Calculations on the reaction O-H* + HfCl4 → O-HfCl3* + HCl at a full inhibitor layer of (dimethylamino)trimethylsilane (bound by SiMe3(NMe2) + H* → SiC3H9* + C2H7N; 3.1 per nm²) on hydroxylated m-HfO2(-111) (2.3 terminal OH/nm², 2.3 bridging OH/nm²) (lateral cell area: 1.31 nm²) with rev-vdW-DF2//r2SCAN+rVV10 (remark: not checked against measurements; a higher saddle may lie on the way; an unconfirmed saddle) yield an ETS − E(separated reactants) of 2.79 eV, an energy barrier with respect to the adsorbed state of 3.08 eV and a shift of the transition-state energy by the inhibitor, inhibited less uninhibited surface, each at its best site of 4.76 eV.

Calculations on bis(cyclopentadienyl)dimethylhafnium adsorbed on a full inhibitor layer of pyridine (bound by pyridine → C5H4N* + ½ H2; 4.7 per nm²) on pristine Cu(111) (lateral cell area: 1.48 nm²) with r2SCAN+rVV10 (remark: not checked against measurements) yield an energy change on adsorption of the intact molecule (negative if bound) of -0.62 eV.

With r2SCAN+rVV10, we obtain for the reaction O-[C3H9Si]* + Cu(dmap)2 → O-Cu(dmap)* + [C3H9Si]dmap (Cu(dmap)2 = bis(1-dimethylamino-2-propoxo)copper) at a full inhibitor layer of (dimethylamino)trimethylsilane (bound by SiMe3(NMe2) + H* → SiC3H9* + C2H7N; 2.8 per nm²) on amorphous SiO2 with 4.1 OH/nm² (lateral cell area: 1.45 nm²) (remark: an unconfirmed saddle; one patch of a glass that a learned potential made; the slab has a lower form) a Bader charge of the reacting Si atom at the transition state of 3.03 e and a Bader charge of the reacting Cu atom at the transition state of 1.09 e.

With transition-state theory on r2SCAN+rVV10, we obtain for the reaction Ru(EtCp)2 → C14H17Ru* + H* (by C-H scission; Ru(EtCp)2 = bis(ethylcyclopentadienyl)ruthenium) at a full inhibitor layer of pinacolborane (bound by HBpin → BC6H12O2* + ½ H2; 2.5 per nm²), less one molecule per cell, on bare Ru(0001) (1.57 nm² cell, gas at 10 Pa) (remark: not checked against measurements; a spectator ligand has slipped on or left its metal; an unconfirmed saddle; assumes that the H is carried off; with estimated vibrations) a log10 of the net turnover frequency in s⁻¹ at 150 °C, neglecting competing reactions of 4.2, a log10 of the net turnover frequency in s⁻¹ at 250 °C, neglecting competing reactions of 4.1 and a log10 of the net turnover frequency in s⁻¹ at 350 °C, neglecting competing reactions of 4.0.

Calculations on H2 adsorbed on a full inhibitor layer of methanesulfonic acid (bound by MeSO3H → CH3SO3* + ½ H2; 5.6 per nm²) on TiN(100) (clean surface) (supercell area 1.78 nm², p_gas = 10 Pa) with transition-state theory on rev-vdW-DF2//r2SCAN+rVV10 (remark: r2SCAN+rVV10 missed its lab check on layers' densities and losses) yield a common logarithm of the fraction of sites occupied by the intact molecule at equilibrium at 250 °C, disregarding reactions of -7.6.

Calculations on the reaction TaCl5 → TaCl4* + Cl* at a full inhibitor layer of aniline (bound by aniline → C6H6N* + ½ H2; 2.7 per nm²) on pristine W(110) (lateral cell area: 1.48 nm²) with optB88-vdW//r2SCAN+rVV10 (remark: not checked against measurements) yield a reaction energy from the separated reactants to the adsorbed products of -1.23 eV.